Simulation summary

substitutional Ru at the Co site 1.9 Å below the Co/Si-terminated CoSi₂(110) surface by RPBE on rescaled rev-vdW-DF2 geometries (remark: the same calculation in rev-vdW-DF2 missed its lab check on pure metals; metastable, as the impurity lies lower away from the site) => E_f(Ru_Co) vs. solid Ru and FM bulk Co 0.66 eV, impurity segregation energy, E(this site) − E(same site type 3.8 Å deep) -0.05 eV
substitutional Ni impurity at a lattice site 2.1 Å beneath the (0001) surface of Ru by rev-vdW-DF2 (remark: this method missed its lab check on pure metals) => substitution energy relative to bulk Ru and ferromagnetic bulk Ni 0.47 eV, impurity segregation energy, E(this site) − E(same site type 4.2 Å deep) 0.14 eV
substitutional Zn at the Ni site 4.0 Å below the Ni/Si-terminated NiSi(111) surface, lattice constants ordered b < a < c by BEEF-vdW on rescaled rev-vdW-DF2 geometries (remark: the same calculation in rev-vdW-DF2 missed its lab check on pure metals) => E_f(Zn_Ni) vs. solid Zn and FM bulk Ni 2.01 eV
substitutional C impurity at a lattice site 2.2 Å beneath the (111) surface of Ir, structural relaxation displaces carbon from the site by r²SCAN+rVV10 on rescaled rev-vdW-DF2 geometries (remark: the same calculation in rev-vdW-DF2 missed its lab check on pure metals) => substitution energy of C for Ir (C referenced to gas-phase CH₄ minus 2 H₂, Ir to solid Ir) 3.71 eV, impurity segregation energy, E(this site) − E(same site type 4.4 Å deep) -1.11 eV
Al in place of one Si atom 2.7 Å below the Si-terminated hexagonal MoSi2(10-11) surface by RPBE on rescaled rev-vdW-DF2 geometries (remark: the same calculation in rev-vdW-DF2 missed its lab check on pure metals) => substitution energy of Al for Si relative to bulk Al and bulk Si 0.08 eV, impurity segregation energy, E(this site) − E(same site type 4.5 Å deep) -0.01 eV
Ti_Cu in the outermost atomic layer of Cu(110) by RPBE on rescaled rev-vdW-DF2 geometries (remark: the same calculation in rev-vdW-DF2 missed its lab check on pure metals) => substitution energy of Ti for Cu relative to bulk Ti and bulk Cu 0.75 eV, impurity segregation energy, E(this site) − E(same site type 3.7 Å deep) 0.49 eV
single Ru_Mo defect on a site 2.3 Å under the stepped (321) surface of Mo by BEEF-vdW on rescaled rev-vdW-DF2 geometries (remark: the same calculation in rev-vdW-DF2 missed its lab check on pure metals) => substitution energy of Ru for Mo relative to bulk Ru and bulk Mo 0.76 eV, impurity segregation energy, E(this site) − E(same site type 4.0 Å deep) 0.26 eV
C54-TiSi₂(111) slab with one Ag atom substituted at the Ti site 4.7 Å below its Si-terminated surface, indices refer to a cell with a < b < c by RPBE on rescaled rev-vdW-DF2 geometries (remark: the same calculation in rev-vdW-DF2 missed its lab check on pure metals; the clean surface is partly reconstructed) => substitution energy of Ag for Ti relative to bulk Ag and bulk Ti 3.41 eV